DFT results

crystal; symmetry; system; functional; remark; result
palmierite-type tribasic barium phosphate; -; nitrogen replacing oxygen (N_O), 18h site at (0.15, 0.85, 0.57); r2SCAN with HSE06 band edges; -; "(+/0) level relative to the valence band maximum 1.24 eV; (+/0) level's depth below the conduction band minimum 5.76 eV; (0/−) level relative to the valence band maximum 2.82 eV; (0/−) level's depth below the conduction band minimum 4.18 eV"
Bi2TeS2; R3m; Te on Bi's site, site 3a at 0 0 0; HSE06 hybrid DFT; -; "(+/0) level relative to the valence band maximum 1.16 eV; (+/0) level's depth below the conduction band minimum 0.00 eV"
Cd₂Ge₂As₃P; C2; cobalt replacing germanium (Co_Ge); HSE06 hybrid DFT; -; "(−/2−) level relative to the valence band maximum 0.34 eV; (−/2−) level's depth below the conduction band minimum 0.47 eV"
zinc-blende GaAs; F-43m; Mg on Ga's site next to Si on As's site; r2SCAN meta-GGA; -; "(0/−) level relative to the valence band maximum 0.01 eV; (−/2−) level relative to the valence band maximum 0.62 eV"
Zn2TeS; Cm; interstitial H; HSE06 hybrid DFT; -; "(+/−) level relative to the valence band maximum 1.14 eV; (+/−) level's depth below the conduction band minimum 0.96 eV"
stannic sulfide; Fd3̄m; sulfur-on-tin antisite (S_Sn); HSE06 hybrid DFT; further charges may be stable; "(+/0) level relative to the valence band maximum 0.70 eV; (+/0) level's depth below the conduction band minimum 1.37 eV"
Ca4LaO(BO3)3; Cm; Ca vacancy, site 4b at 0.13 0.32 0.34; r2SCAN with HSE06 band edges; further charges may be stable; "(−/2−) level relative to the valence band maximum 2.08 eV; (−/2−) level's depth below the conduction band minimum 3.98 eV"
parawollastonite (monocalcium silicate); P2₁/c; carbon replacing oxygen (C_O), 4e site (0.27, 0.12, 0.39); HSE06 hybrid DFT; -; "(−/2−) level relative to the valence band maximum 5.20 eV; (−/2−) level's depth below the conduction band minimum 1.51 eV"
ordered CdTe₀.₇₅S₀.₂₅; Pmm2; tellurium-on-cadmium antisite (Te_Cd), position 1a, x/a = 0, y/b = 0, z/c = 0; HSE06 hybrid DFT; -; "(2+/+) level relative to the valence band maximum 0.29 eV; (2+/+) level's depth below the conduction band minimum 1.06 eV; (+/0) level relative to the valence band maximum 0.55 eV; (+/0) level's depth below the conduction band minimum 0.80 eV"
Ca₆GaN₅; P6₃/mcm; lithium replacing calcium (Li_Ca); HSE06 hybrid DFT; -; "(0/−) level relative to the valence band maximum 0.59 eV; (0/−) level's depth below the conduction band minimum 1.04 eV"
C₁₂H₁₆CaK₂N₁₂O₁₆; C2/m; lithium replacing calcium (Li_Ca); r2SCAN+rVV10 with HSE06 band edges; further charges may be stable; "(0/−) level relative to the valence band maximum 2.25 eV; (0/−) level's depth below the conduction band minimum 3.95 eV"
Bi₂AsS₂; C2/m; phosphorus replacing sulfur (P_S), 4i site at (0.47, 0, 0.76); r2SCAN+rVV10 with HSE06 band edges; -; "(0/−) level relative to the valence band maximum 0.00 eV; (0/−) level's depth below the conduction band minimum 0.67 eV"
Mg3Nb2O8; Cmce; Co on Mg's site, site 8e at 0.25 0.13 0.25; HSE06 hybrid DFT; -; "(−/2−) level relative to the valence band maximum 5.76 eV; (−/2−) level's depth below the conduction band minimum 0.35 eV"
t-zirconium(IV) oxide; -; niobium replacing zirconium (Nb_Zr); r2SCAN with HSE06 band edges; -; "(+/0) level relative to the valence band maximum 4.06 eV; (0/−) level relative to the valence band maximum 4.51 eV; (0/−) level's depth below the conduction band minimum 1.20 eV"
BiCuO₂; P2₁/m; native oxygen interstitial (Oᵢ); HSE06 hybrid DFT; further charges may be stable; "(0/−) level relative to the valence band maximum 0.80 eV; (0/−) level's depth below the conduction band minimum 1.03 eV; (−/2−) level relative to the valence band maximum 1.40 eV; (−/2−) level's depth below the conduction band minimum 0.43 eV"
P4ON6; Pnnm; interstitial Cu; HSE06 hybrid DFT; further charges may be stable; "(2+/+) level relative to the valence band maximum 0.33 eV; (2+/+) level's depth below the conduction band minimum 5.69 eV; (+/−) level relative to the valence band maximum 3.64 eV; (+/−) level's depth below the conduction band minimum 2.38 eV"
α-magnesium silver antimonide; -; tin replacing antimony (Sn_Sb); HSE06 hybrid DFT; -; "(0/−) level relative to the valence band maximum 0.00 eV; (0/−) level's depth below the conduction band minimum 0.30 eV"
tetragonal tin(II) oxide; -; vacancy-indium pair (Vac_O–In_Sn); HSE06 hybrid DFT; -; "(+/−) level relative to the valence band maximum 0.53 eV; (+/−) level's depth below the conduction band minimum 0.09 eV"
geikielite (magnesium titanium trioxide); -; fluorine replacing oxygen (F_O); r2SCAN with HSE06 band edges; further charges may be stable; "(+/0) level relative to the valence band maximum 4.02 eV; (+/0) level's depth below the conduction band minimum 1.29 eV"
MgHg3Te4; P-43m; Ni on Mg's site; HSE06 hybrid DFT; -; "(0/−) level relative to the valence band maximum 0.75 eV; (0/−) level's depth below the conduction band minimum 0.02 eV"
Zn₂GeSiP₄; I4̄; carbon replacing phosphorus (C_P); DD-RSH-CAM; -; "(0/−) level relative to the valence band maximum 0.04 eV; (0/−) level's depth below the conduction band minimum 1.92 eV"
Ge(TeO3)2; P21/c; interstitial Ge; DD-RSH-CAM; further charges may be stable; "(4+/2+) level relative to the valence band maximum 1.66 eV; (4+/2+) level's depth below the conduction band minimum 5.16 eV; (2+/+) level relative to the valence band maximum 3.46 eV; (2+/+) level's depth below the conduction band minimum 3.36 eV; (+/0) level relative to the valence band maximum 3.69 eV; (+/0) level's depth below the conduction band minimum 3.14 eV"
silicon(IV) selenide; P2₁/c; arsenic replacing silicon (As_Si), 4e site (0.36, 0.2, 0.36); r2SCAN+rVV10 with HSE06 band edges; -; "(+/0) level relative to the valence band maximum 1.11 eV; (+/0) level's depth below the conduction band minimum 2.13 eV; (0/−) level relative to the valence band maximum 1.62 eV; (0/−) level's depth below the conduction band minimum 1.62 eV"
MgCd3Te4; Amm2; Te on Cd's site, site 2a at 0 0 0.5; HSE06 hybrid DFT; -; "(−/2−) level relative to the valence band maximum 1.58 eV; (−/2−) level's depth below the conduction band minimum 0.34 eV"